1. Si-I, substitutional Y dopant, charge 0, spin 1/2, about C1 symmetry, nucleus: Si with 4 Si at 2.35 to 2.36 Å, 5.33 Å from the atom with the most spin: r2SCAN on HSE06 geometries (remark: sensitive to the k-mesh) integrated spin magnetization in the atom's Voronoi volume 0.026 electrons
2. α-quartz SiO2, complex formed by a Mg atom occupying a Si lattice site and a C atom occupying an O lattice site, charge -1, spin 1/2, about C1 symmetry, nucleus: Si with 4 O at 1.60 to 1.63 Å, 2.9 Å from the atom with the most spin: PBEsol on HSE06 geometries integrated spin magnetization in the atom's Voronoi volume 0.013 electrons
3. monoclinic HfO2 [P21/c], complex formed by H at an interstitial site and a La atom occupying a Hf lattice site, charge +1, spin 1/2, about C1 symmetry, nucleus: Hf with 7 O at 2.00 to 2.32 Å, 2.1 Å from the atom with the most spin: PBEsol on HSE06 geometries integrated spin magnetization in the atom's Voronoi volume -0.009 electrons
4. 4H-SiC [P63mc], Co atom occupying a Si lattice site, 4H polytype, charge -2, spin 3/2, on the hexagonal site of Si, about C3v symmetry, nucleus: Si with 4 C at 1.82 to 1.91 Å, 3.07 Å from the atom with the most spin, mean of 6 alike: DD-PBE0 on HSE06 geometries integrated spin magnetization in the atom's Voronoi volume 0.017 electrons